DFT results

Q: What does PBEsol give for substitutional Co on the B site in c-boron nitride (q = -1, 3 unpaired spins) (remark: one k-point may split these falsely by several percent)?
A: The on-site spring constant k_min of cobalt in the most compliant direction is 29.1 eV/Å², the on-site force constant of Co along the intermediate principal axis is 29.1 eV/Å² and the Co self-force constant along the stiffest principal axis is 29.8 eV/Å².

Task: estimate the RPBE//r²SCAN+rVV10 result for the reaction H2O(g) → OH* + H* (dissociative adsorption; OH goes to the In atom and H to the N atom) at two bonded surface atoms (bare In and bare N) on InN(10-10) surface without adsorbates (in-plane supercell area 1.61 nm²) (remark: not checked against measurements).
Answer: adsorption energy prior to reaction, negative for binding -0.40 eV and energy of reaction, from isolated reactants to product -1.76 eV

Q: What does ωB97M-V/C-PCM//B3LYP-D4 with no outer waters give for the reaction of [Sb(OH)6]⁻ with H2O2 in water to give [Sb(HO2)(OH)5]⁻ and H2O (ligand, in any protonation state: peroxide) (remark: not checked against measurements, and ωB97M-V/SMD's mean absolute error on binding constants is 8.1 log units)?
A: The logarithm of the equilibrium constant (log_10 K) at 25 °C is 0.3.

Task: estimate the ωB97M-V//r²SCAN+rVV10 result for SiH2I2-adsorbed hydroxylated m-ZrO2 (-111) surface, 4.5 bridging OH groups/nm² (coverage 0.75 per nm², reacted: split into SiH2 (on O and Zr), I (on Zr) and I (unbound), 2 I-Si bonds opened) (remark: not checked against measurements; other products may be lower).
Answer: adsorption energy with surface reaction, referenced to the gas-phase molecule (exothermic negative) -2.80 eV

Q: What does r²SCAN with semicore states give for an O atom (bonded to 2 In and 1 Ga at 1.94 to 2.11 Å) in amorphous InGaZnO_x (In/Ga/Zn molar ratio 2/2/1) (undefected host, quenched structure no. 8) (remark: such values missed their lab check; a learned potential made the glass)?
A: The ¹⁷O quadrupole coupling C_Q (eQV_zz/h) is 3.08 MHz.

Task: estimate the dielectric-dependent range-separated hybrid r²SCAN result for interstitial Ti inside the layer in free-standing monolayer InSe (remark: the same atoms are lower as another defect; such values missed their lab check).
Answer: (0/+1) level relative to the valence band maximum 1.75 eV, (0/+1) level's depth below the conduction band minimum 1.43 eV, ε(+1/0) vs. vacuum -5.20 eV, (-1/0) level relative to the valence band maximum 2.50 eV, (-1/0) level's depth below the conduction band minimum 0.68 eV and ε(0/-1) vs. vacuum -4.45 eV

Task: estimate the ωB97M-V//ωB97X-D3(BJ) result for the process TeOF2(g) + e⁻ → TeF2(g) + O⁺(g) + 2e⁻ (remark: not checked against measurements).
Answer: thermochemical threshold E_th(0 K) 17.99 eV

Q: What does r²SCAN ΔSCF give for a Zn atom (with a share of the trapped electrons; neighbours O at 1.96, 2.21 and 2.31 Å; nearest metal Zn at 2.53 Å; 1.57 Å from the defect) at an O vacancy holding one H (charge -1; as H on metal; the missing O was bonded to 2 Ga and 2 Zn; nearest metals Zn at 1.3 Å, Zn at 1.6 Å, Ga at 2.3 Å, In at 2.8 Å and Ga at 3.2 Å) in amorphous InGaZnO4 (cooled at 3 K/ps) (remark: not checked against measurements; a learned potential made the glass; it may ionize in a larger cell; metals trap two of the electrons, and in HSE06 such forms are almost never as stable as charge +1; without the cell's charged background, about 0.2 eV higher per unit of positive charge)?
A: The Zn 2p BE shift vs. mean Zn BE of the defect-free film is -0.22 eV.

Q: What does LC-ωPBE-D3(BJ)/SMD//B3LYP-D4 give for the aqueous cleavage of the Si-O bond of Si(OPO(OH)2)(OSiH3)2-OSiH3 (a cluster model of SiO2) by water (+3 explicit H2O, pure H2O, associative) (remark: this method missed its lab check)?
A: The ΔG(isolated reactants → Si–O cleavage TS4) at 25 °C is 43.0 kJ/mol and the ΔG of the product complex vs. separated reactants (25 °C) is -5.2 kJ/mol.

Q: What does r²SCAN+rVV10 give for the (2×1)-reconstructed Si0.5Ge0.5(100) surface with every dimer atom capped by a single H, after adsorbing 13.1 × 10¹⁴ O atoms/cm² (1.23 nm² slab cell) (remark: a rebuilt layer, which a real surface needn't reach; one random arrangement of the alloy)?
A: The mean QTAIM (Bader) atomic charge in the starting surface, surface Si subsequently bonded to 1 added O is 0.35 e, the average length of intact back bonds to Ge and Si before modification, for surface Si that bonds to 1 added O is 2.384 Å and the bond distance averaged over the intact back bonds from surface Si carrying 1 added O to its Ge and Si neighbors, after modification is 2.363 Å.

Q: What does r²SCAN + transition-state theory with r²SCAN vibrations give for the Al vacancy on Al/Y-terminated D019 Al3Y(0001) (without surface reconstruction) (remark: this method missed its lab check on pure metals' adatoms; this ideal face wouldn't be stable in equilibrium)?
A: The decimal logarithm of the defect diffusivity in cm²/s at 300 °C is -8.7, the lg(δD) for surface mass transport, δD in cm³/s, T = 100 °C, stoichiometric crystal is -25.5, the lg(δD) for surface mass transport, δD in cm³/s, T = 300 °C, stoichiometric crystal is -19.8 and the lg(δD) for surface mass transport, δD in cm³/s, T = 400 °C, stoichiometric crystal is -18.3.

Q: What does rev-vdW-DF2 give for the elementary step CH3CH2CHCH2* + * → CH3CHCHCH2* + H* on Rh(211) (remark: not checked against measurements)?
A: The energy of reaction with all species adsorbed separately is -0.55 eV.